Calculated properties

HSE06 hybrid DFT run on Ca3Ru4Ga4 intermetallic in I-43m finished: average DOS within approximately ±0.4 eV of the Fermi level = 0.414 states/eV per atom
DFT (PBEsol) run on V2Co2Au intermetallic in P4/mbm, neutral Au monovacancy (v(Au)), 30 atoms/cell finished: average DOS within approximately ±0.4 eV of the Fermi level = 1.001 states/eV per atom
MACE-MPA-0 (machine-learned potential) run on strontium palladium nickel arsenide (Sr2PdNi3As4) in P-4m2 finished: C44 = 44.09 GPa, isotropic Poisson ratio (VRH) = 0.301
DFT-LDA run on ScSb5Se6Te3 in Cm, 2D sheet, 2-layer slab (remark: doubtful) finished: conduction band minimum below the vacuum level = 3.92 eV
DFT (PBEsol) run on MgPtIn intermetallic in F-43m, (110) facet, film thickness 13.4 Å finished: work function = 4.05 eV
DFT-LDA run on ZrAgAl intermetallic in Cmcm, (110) facet, film thickness 9.1 Å finished: work function = 3.17 eV
HSE06 hybrid DFT run on MgRh2Pt intermetallic in P4/mmm, neutral Rh monovacancy (V(Rh)), 32 atoms/cell finished: average DOS within approximately ±0.4 eV of the Fermi level = 0.524 states/eV per atom
DFT-LDA run on AuZn intermetallic in P213, (001) facet, film thickness 10.0 Å finished: work function = 4.99 eV
HSE06 hybrid DFT run on Zr2Ti3NbN6 in Pm, neutral Zr-on-Ti antisite (site 2 of 3), 24-atom cell finished: average DOS within approximately ±0.4 eV of the Fermi level = 0.302 states/eV per atom
DFT (PBEsol) run on Sc4PtAu3 intermetallic in Pmmm, neutral Sc monovacancy (V(Sc)) (next to 4 Au and 4 Pt), 32 atoms/cell finished: average DOS within approximately ±0.4 eV of the Fermi level = 0.705 states/eV per atom
SCAN+rVV10 run on lithium strontium chromium fluoride (LiSrCrF6) in P312, neutral F monovacancy (V(F)), pure-element reservoirs, 27-atom supercell (remark: doubtful: it includes the strain energy of another functional's geometry) finished: defect formation enthalpy ΔH_f = 5.67 eV
SevenNet-l3i5+D3(BJ) (machine-learned potential) run on potassium lithium copper chloride (KLiCu2Cl4) in I222 finished: average volume per atom = 22.3 Å³ per atom
HSE12s run on Sn3GeSi6 in R3m finished: theoretical width of the largest electronic gap close to E_F = 0.396 eV, theoretical energy separation between the highest filled and lowest empty states = 0.396 eV
SevenNet-l3i5 (machine-learned potential) run on Ca3Al2P4 in C2/c, Pb substituting for Al, 1 in 8 finished: substitution energy = 2.27 eV
r2SCAN meta-GGA run on barium magnesium platinum germanide (BaMgPtGe2) in I-4m2 finished: average DOS within approximately ±0.2 eV of the Fermi level = 0.379 states/eV per atom
PBEsol+DMFT run on KCrSeTe in R3m, (11-20) surface, 3.9 Å film finished: max. long-lived d moment (PM state) = 3.322 μ_B, maximum short-time (τ = 0) d-shell moment = 3.561 μ_B
r2SCAN+D3(BJ)-ATM run on zinc-blende beryllium monoxide, N incorporated on the O sublattice (N(O)), 1-in-27 replacement finished: net μ_spin per cell = 1 μ_B, highest spin moment of any atom = 0.484 μ_B
r2SCAN meta-GGA run on MoCo8 intermetallic in I4/mmm finished: average DOS within approximately ±0.2 eV of the Fermi level = 1.004 states/eV per atom, DOS spin polarization near E_F = -15.31 %, highest spin moment of any atom = 1.810 μ_B
r2SCAN meta-GGA run on lanthanum antimonide (La2Sb) in P4/nmm, (100) facet, film thickness 9.2 Å finished: surface energy σ = 0.85 J/m²
SOGGA run on CaPdRuGe2 in I-4m2 finished: average DOS within approximately ±0.4 eV of the Fermi level = 0.420 states/eV per atom
r2SCAN meta-GGA run on Rh3Co7 in Amm2, (110) surface, 5.8 Å film finished: work function = 4.50 eV
DFT-LDA run on In5As2Sb3 in Cm, (010) facet, film thickness 9.0 Å finished: conduction band minimum below the vacuum level = 4.19 eV
HSE06 hybrid DFT run on Sr2Sb2Te in I4/mmm, (100) facet, film thickness 4.3 Å finished: theoretical minimum direct band gap = 1.065 eV
HSE06 hybrid DFT run on TiCu3Te3Se in R3m finished: average DOS within approximately ±0.4 eV of the Fermi level = 0.481 states/eV per atom